DFT results

| crystal | space group | system | functional | calculated band gap Eg [eV] | lab value |
|---|---|---|---|---|---|
| ordered Rb0.5K0.5AuS3 | C2 | - | DFT-HSE06 | 2.74 | - |
| LiLuO2 | I41/amd | - | DD-RSH-CAM with spin-orbit coupling | 7.36 | - |
| CsWIF6 | R3m | - | DFT-HSE06 | 2.77 | - |
| Ba3InO3N | R3m | - | r2SCAN+rVV10 | 2.24 | - |
| K2FeIO6 | Fm-3m | - | DFT-HSE06 | 2.42 | - |
| Na2TiO3 | Fddd | - | DFT-r2SCAN | 3.48 | - |
| PbAl2Te4 | I-4 | - | DFT-HSE06 | 1.71 | - |
| Mn3Sn | Cmcm | - | DFT-r2SCAN | 0.00 | Mn3Sn (P63/mmc): band gap = 0 eV (a metal, no gap) |
| Li4PbO4 | P-43m | - | an optimally tuned hybrid with spin-orbit coupling | 4.05 | - |
| RbNa2H3 | Immm | - | DFT-HSE06 | 4.05 | - |
| CrV2O3 | P4/mmm | no spin | DFT-PBE | 0.00 | - |
| K3AgTe2 | R-3c | - | DFT-HSE06 | 2.78 | - |